formula; symmetry; theory; result
SrRh2SnP; P4/nmm; DFT-r2SCAN; "distance between the nearest rhodium and phosphorus atoms 2.31 Å; distance between the nearest rhodium and tin atoms 2.73 Å; distance between the nearest strontium and rhodium atoms 3.21 Å"
Sn2Ni2VY; Pmn21; DFT-r2SCAN; "distance between the nearest vanadium and nickel atoms 2.30 Å; distance between the nearest nickel and tin atoms 2.48 Å; distance between the nearest yttrium and nickel atoms 2.72 Å"
C16H17ClO; P-1; r2SCAN+rVV10; "distance between the nearest carbon and hydrogen atoms 1.08 Å; distance between the nearest carbon and oxygen atoms 1.22 Å; minimum C–C interatomic distance 1.34 Å; distance between the nearest carbon and chlorine atoms 1.74 Å"
Pt5PdTe12; C2/m; r2SCAN+rVV10; "distance between the nearest platinum and tellurium atoms 2.68 Å; distance between the nearest palladium and tellurium atoms 2.71 Å"
Ga2AgCsBr8; P-3; r2SCAN+rVV10; "distance between the nearest gallium and bromine atoms 2.34 Å; distance between the nearest silver and bromine atoms 2.85 Å; distance between the nearest cesium and bromine atoms 3.88 Å"
Zn5Ca; Cmcm; DFT-r2SCAN; "minimum Zn–Zn interatomic distance 2.50 Å; distance between the nearest calcium and zinc atoms 3.16 Å"
InAu2AgBa; I-4m2; DFT-r2SCAN; "minimum Au–Au interatomic distance 2.80 Å; distance between the nearest silver and gold atoms 2.84 Å; distance between the nearest gold and indium atoms 2.84 Å; distance between the nearest barium and gold atoms 3.45 Å"
Sn2InPd; P21/m; DFT-r2SCAN; "distance between the nearest palladium and tin atoms 2.79 Å; distance between the nearest palladium and indium atoms 2.91 Å"
Cu2Ni3Ti2; C2/m; DFT-r2SCAN; "distance between the nearest titanium and nickel atoms 2.46 Å; distance between the nearest nickel and copper atoms 2.55 Å"
Pd3NaSi2; Imm2; DFT-r2SCAN; "distance between the nearest palladium and silicon atoms 2.40 Å; distance between the nearest sodium and palladium atoms 3.06 Å"
Sr2P3; Pnna; DFT-r2SCAN; "minimum P–P interatomic distance 2.20 Å; distance between the nearest strontium and phosphorus atoms 2.99 Å"
Cs2MoI6; Fm-3m; r2SCAN+U+rVV10; "distance between the nearest molybdenum and iodine atoms 2.82 Å; distance between the nearest cesium and iodine atoms 4.04 Å"
Sn2RhNiSr; P4/nmm; DFT-r2SCAN; "distance between the nearest nickel and tin atoms 2.60 Å; distance between the nearest rhodium and tin atoms 2.63 Å; distance between the nearest strontium and tin atoms 3.40 Å"
ZnRhNiHf; F-43m; DFT-r2SCAN; "distance between the nearest hafnium and nickel atoms 2.66 Å; distance between the nearest hafnium and rhodium atoms 2.66 Å; distance between the nearest nickel and zinc atoms 2.66 Å"
azane; P213; r2SCAN+rVV10; distance between the nearest nitrogen and hydrogen atoms 1.02 Å
γ-Na2BeF4; Pnma; DFT-r2SCAN; "distance between the nearest beryllium and fluorine atoms 1.54 Å; distance between the nearest sodium and fluorine atoms 2.23 Å"